| compound | space group | case | theory | remark | result |
|---|---|---|---|---|---|
| orthorhombic copper germanate | - | substitutional Ru impurity at the Ge site (Ru_Ge), x_Ru = 25% | r2SCAN+rVV10 | not the ground state; doubtful: the moment doesn't fit the electron count, so bands are partly filled on this k-mesh | net μ_spin per cell 3.565 μB; highest spin moment of any atom 0.637 μB |
| LaAuOS | #67 | neutral O monovacancy (V_O), periodic cell with 32 atoms | HSE06 | doubtful | net μ_spin per cell 0.000 μB |
| manganese(II) fluorosulfate | #147 | neutral antisite Mn on the S sublattice (Mn_S), periodic cell with 33 atoms | rVV10 | - | net μ_spin per cell 16 μB; highest spin moment of any atom 3.919 μB |
| In5Ga3Te4Se4 | #6 | substitutional Br impurity at the Te site (Br_Te) (site 4 of 4), 1-in-8 replacement | r2SCAN | doubtful: the moment doesn't fit the electron count, so bands are partly filled on this k-mesh | net μ_spin per cell 0.555 μB; highest spin moment of any atom 0.068 μB |
| strontium tungstate | #15 | substitutional Ta impurity at the Sr site (Ta_Sr), 1-in-4 replacement | r2SCAN | - | net μ_spin per cell 1 μB; highest spin moment of any atom 0.121 μB |
| MgCr2O4 | I41/amd | Ni substituting for Cr, 1 in 8 | revTPSS | doubtful: the moment doesn't fit the electron count, so bands are partly filled on this k-mesh | net μ_spin per cell 1.422 μB; highest spin moment of any atom 2.725 μB |
| Pb2SeTe | P4/nmm | neutral Te vacancy, 32-atom cell | mTASK | - | net μ_spin per cell 0.001 μB; highest spin moment of any atom 0.011 μB |
| trirutile zinc tantalate | - | substitutional Ni impurity at the Zn site (Ni_Zn), 1-in-4 replacement | PBEsol+SOC | - | net μ_spin per cell 1.999 μB; highest spin moment of any atom 1.549 μB; largest orbital moment magnitude on any atom 0.156 μB |
| Ba2WO5 | #62 | substitutional Rb impurity at the Ba site (Rb_Ba) (site 1 of 2), 1-in-8 replacement | MS0 | - | net μ_spin per cell 1.003 μB; highest spin moment of any atom 0.232 μB |
| Li2CoSnS4 | Pc | Fe substituting for Co, 1 in 4 | vdW-DF2 | - | net μ_spin per cell 13 μB; highest spin moment of any atom 3.273 μB |
| tin sesquioxide | - | substitutional P impurity at the Sn site (P_Sn) (6-fold site) in a sheet, 1-in-12 replacement | r2SCAN | doubtful | net μ_spin per cell 0.333 μB; highest spin moment of any atom 0.012 μB |
| LiSc2RuO6 | #14 | neutral Ru monovacancy (V_Ru), periodic cell with 40 atoms | r2SCAN | not the ground state | net μ_spin per cell 4 μB; highest spin moment of any atom 1.212 μB |